Calculated properties

Compound  Case  Method  Remark  s-orbital spin population in the atom's PAW sphere [electrons]  p-orbital spin population in the atom's PAW sphere [electrons]  n_d↑ − n_d↓ in the atom's PAW sphere [electrons]
low-density amorphous structure of InGaZnO4 at 4.75 grams per cubic centimetre  In atom (neighbours O at 2.08, 2.13 and 2.15 Å; H at 2.19 Å; nearest metal Zn at 3.00 Å; 1.81 Å from the defect) with the most spin in its sphere at an O vacancy holding one H (charge 0; as H on metal; the missing O was bonded to 1 In, 1 Ga and 1 Zn; nearest metals In at 1.8 Å, Zn at 2.0 Å, Ga at 2.3 Å, In at 3.7 Å and Zn at 4.1 Å)  r2SCAN meta-GGA  a learned potential made the glass; this form is never the stable one in HSE06  0.137  0.067  0.001